DFT results

Calculations on Cl trapped at a vacancy of Hf in HfN (space group Fm-3m) (Cl next to 6 N and 4 Hf, including the vacancy's formation, Cl taken from Cl2 gas, removed Hf referred to the pure element) with RPBE on rescaled r²SCAN geometries (remark: not checked against measurements) yield an E_sol (no ZPE) of 4.94 eV and a heat of solution with the ZPE correction calculated in r2SCAN of 4.98 eV.
Calculations on interstitial Zn in Ni2Si (space group Pnma) with PBEsol on r²SCAN geometries (remark: not checked against measurements; it pushes an atom of Si off its site) yield a heat of solution of Zn from bulk zinc of 3.81 eV.
Calculations on the Na_i defect in Ta4N3 (space group I4/mmm, no. 139) (defect rock salt, vacancies ordered) with optB86b-vdW on r²SCAN geometries (remark: not checked against measurements) yield a heat of solution of Na from bulk sodium of 8.49 eV.
Calculations on B trapped at a vacancy of Ti in TiAlN2 (space group I41/amd, no. 141) (3-fold N-coordinated B, single Al-on-Ti antisite, vacancy formation counted, reference B2H6 minus H2 for B, pure Ti for the removed atom) with r²SCAN+rVV10 on rescaled r²SCAN geometries (remark: not checked against measurements) yield an E_sol (no ZPE) of 4.13 eV and a heat of solution with the ZPE correction calculated in r2SCAN of 3.84 eV.
Calculations on Pt on Ru's site in RuSi (space group Pm-3m) with r²SCAN (remark: not checked against measurements; may not be converged with the cell's size) yield a dissolution energy of Pt with elemental bulk Pt and Ru as reference states of 1.49 eV.
Calculations on Re on Pd's site in Pd2Si (space group P-62m) (the lowest of the inequivalent sites, rich limits set by the pure elements or spontaneous vacancies, ignoring other compounds) with RPBE on r²SCAN geometries (remark: not checked against measurements) yield a solution energy of Re under Pd-rich conditions, relative to bulk Re of 2.15 eV and a solution energy of Re under Si-rich conditions, relative to bulk Re of 1.16 eV.
Calculations on Zn on Si's site in NbSi2 (space group P6222) (rich limits set by the pure elements or spontaneous vacancies, ignoring other compounds) with RPBE on r²SCAN geometries (remark: not checked against measurements) yield a solution energy of Zn under Nb-rich conditions, relative to bulk Zn of 0.08 eV and a solution energy of Zn under Si-rich conditions, relative to bulk Zn of 0.87 eV.
With optB86b-vdW on r²SCAN geometries, we obtain for Mn on Si's site in ZrSi2 (space group Cmcm) (the lowest of the inequivalent sites) (remark: not checked against measurements) a dissolution energy of Mn with elemental bulk Mn and Si as reference states of 1.11 eV.
Calculations on an extra Pt atom in amorphous Al2O3 (charge -1, Fermi level at mid-gap, mean over cells' lowest sites) with r²SCAN (remark: not checked against measurements; a learned potential made the glass) yield an insertion energy relative to bulk Pt of 3.93 eV and a solution energy referenced to the isolated Pt atom of -1.74 eV.
With optB86b-vdW on r²SCAN geometries, we obtain for the Ca_Ti defect in Ti2AlN (space group P63/mmc, no. 194) (remark: not checked against measurements) a dissolution energy of Ca with elemental bulk Ca and Ti as reference states of 2.43 eV.
Calculations on the Co_Al defect in Mo3Al (space group Pm-3n, no. 223) with r²SCAN (remark: not checked against measurements) yield a dissolution energy of Co with elemental bulk Co and Al as reference states of 1.62 eV.
Calculations on Be on W's site in WSi2 (space group I4/mmm) with r²SCAN (remark: not checked against measurements; may not be converged with the cell's size) yield a dissolution energy of Be with elemental bulk Be and W as reference states of 3.80 eV.
With PBEsol on r²SCAN geometries, we obtain for Rh on W's site in WN (space group Pm-3m) (rich limits set by the pure elements or spontaneous vacancies, ignoring other compounds) (remark: not checked against measurements) a solution energy of Rh under W-rich conditions, relative to bulk Rh of 2.16 eV and a solution energy of Rh under N-rich conditions, relative to bulk Rh of 1.07 eV.
With PBEsol on r²SCAN geometries, we obtain for the Mo_Al defect in AuAl2 (space group Fm-3m, no. 225) (remark: not checked against measurements; a moment differs between the k-meshes; may not be converged with the cell's size) a dissolution energy of Mo with elemental bulk Mo and Al as reference states of 2.73 eV.
With r²SCAN on r²SCAN+rVV10 geometries, we obtain for one NH3 molecule in amorphous SiOₓ with x = 1.75 (modelled as Si40O70) (at one cell's lowest site, centred 2.49 Å from the nearest atom of the undisturbed glass, closest contact H to O 2.21 Å) (remark: not checked against measurements; the glass is a bond-switching model) an incorporation energy relative to the isolated gas species (negative if bound) of -0.44 eV.
Calculations on the Zn_i defect in RhSi (space group Pnma, no. 62) with RPBE on r²SCAN geometries (remark: not checked against measurements) yield a heat of solution of Zn from bulk zinc of 2.51 eV.
With r²SCAN, we obtain for interstitial B in VSi2 (space group P6222) (most stable site, B next to 4 Si and 4 V, B taken from α-rhombohedral B) (remark: not checked against measurements) an E_sol (no ZPE) of 1.32 eV.
Calculations on Br trapped at a vacancy of Al in Ni2Al3 (space group P-3m1, no. 164) (most favorable of the nonequivalent Al sites, Br surrounded by 5 Ni and 3 Al, counting the cost of creating the vacancy, Br supplied by HBr with H2 evolution, Al chemical potential from its elemental phase) with PBEsol on rescaled r²SCAN geometries (remark: not checked against measurements) yield an E_sol (no ZPE) of 3.18 eV and a heat of solution with the ZPE correction calculated in r2SCAN of 3.17 eV.
With DD-PBE0 on r²SCAN geometries, we obtain for Y_i in a-Si:H ([H] = 10 at.%) (net charge 0, mean of per-cell minimum-energy sites) (remark: not checked against measurements; a learned potential made the glass; charge or spin leaves the guest in some cells; an electronic state is unsure; the glass settled further in some cells) a solution energy referenced to the isolated Y atom of -5.03 eV.
With DD-PBE0 on r²SCAN geometries, we obtain for amorphous HfO2 with one added Mn atom (q = +3, E_F = E_g/2 above the VBM, average of the lowest-energy sites of all cells) (remark: not checked against measurements; a learned potential made the glass; the glass settled further in some cells) a solution energy referenced to the isolated Mn atom of -3.10 eV.
Calculations on Zn on Ti's site in RuTi (space group Pm-3m) (rich limits set by the pure elements or spontaneous vacancies, ignoring other compounds) with RPBE on r²SCAN geometries (remark: not checked against measurements; may not be converged with the cell's size) yield a solution energy of Zn under Ru-rich conditions, relative to bulk Zn of -0.61 eV and a solution energy of Zn under Ti-rich conditions, relative to bulk Zn of 0.87 eV.
Calculations on amorphous MgAl2O4 with one added Ru atom (q = +3, E_F = E_g/2 above the VBM, average of the lowest-energy sites of all cells) with DD-PBE0 on r²SCAN geometries (remark: not checked against measurements; a learned potential made the glass) yield a solution energy referenced to the isolated Ru atom of -1.85 eV.
With optB86b-vdW on r²SCAN geometries, we obtain for the Re_Si defect in NiSi2 (space group Fm-3m, no. 225) (element-rich limits at μ_i = μ_i(pure element) or where a vacancy formation energy reaches zero, other compounds neglected) (remark: not checked against measurements) a solution energy of Re under Ni-rich conditions, relative to bulk Re of 0.90 eV and a solution energy of Re under Si-rich conditions, relative to bulk Re of 1.40 eV.
Calculations on N trapped at a vacancy in Re (space group P63/mmc) (N next to 5 Re, including the vacancy's formation, N taken from N2 gas) with PBEsol on rescaled r²SCAN geometries (remark: not checked against measurements) yield an E_sol (no ZPE) of 2.45 eV and a heat of solution with the ZPE correction calculated in r2SCAN of 2.49 eV.